First-principles data

According to r²SCAN with spin–orbit coupling, C6H12N5NaO5 (space group P-1) has a valence-band spin splitting of 0.00 meV, a linear-in-k valence-band spin-splitting parameter of 0.00 eV Å, an energy separation of the spin-split conduction bands of 0.00 meV and a CB spin-splitting coefficient α of 0.00 eV Å.
At the r²SCAN with spin–orbit coupling level, AsSF (space group P21/m) shows a valence-band spin splitting of 0.00 meV, a linear-in-k valence-band spin-splitting parameter of 0.00 eV Å, an energy separation of the spin-split conduction bands of 0.00 meV and a CB spin-splitting coefficient α of 0.00 eV Å.
According to r²SCAN with spin–orbit coupling, YAg3S3 (space group R-3) has a valence-band spin splitting of 0.00 meV, a linear-in-k valence-band spin-splitting parameter of 0.00 eV Å, an energy separation of the spin-split conduction bands of 0.00 meV and a CB spin-splitting coefficient α of 0.00 eV Å.
According to r²SCAN with spin–orbit coupling, Mg2Pt3O8 (space group R-3m) has a valence-band spin splitting of 0.00 meV, a linear-in-k valence-band spin-splitting parameter of 0.00 eV Å, an energy separation of the spin-split conduction bands of 0.00 meV and a CB spin-splitting coefficient α of 0.00 eV Å.
According to r²SCAN with spin–orbit coupling, NaCaHgSb (space group F-43m) has a valence-band spin splitting of 0.00 meV, a linear-in-k valence-band spin-splitting parameter of 0.31 eV Å, an energy separation of the spin-split conduction bands of 0.00 meV and a CB spin-splitting coefficient α of 0.23 eV Å.
According to r²SCAN with spin–orbit coupling, Cs2CaCe2Se6 (space group C2/m) has a valence-band spin splitting of 0.00 meV, a linear-in-k valence-band spin-splitting parameter of 0.00 eV Å, an energy separation of the spin-split conduction bands of 0.00 meV and a CB spin-splitting coefficient α of 0.00 eV Å.
At the r²SCAN with spin–orbit coupling level, ZnIn2Te2Se2 (space group P1) shows a valence-band spin splitting of 9 meV, a linear-in-k valence-band spin-splitting parameter of 0.34 eV Å, an energy separation of the spin-split conduction bands of 8 meV and a CB spin-splitting coefficient α of 0.46 eV Å.
According to r²SCAN with spin–orbit coupling, RaLaBr5 (space group C2/c) has a valence-band spin splitting of 0.00 meV, a linear-in-k valence-band spin-splitting parameter of 0.00 eV Å, an energy separation of the spin-split conduction bands of 0.00 meV and a CB spin-splitting coefficient α of 0.00 eV Å.